When a melilite-type Sr₂MgGe₂O₇(101) slab is calculated with DFT-r2SCAN, the surface formation energy is 0.99 J/m^2.

When a cubic intermetallic MgPt(111) slab (space group No. 198) is calculated with DFT-r2SCAN, the surface formation energy is 1.41 J/m^2.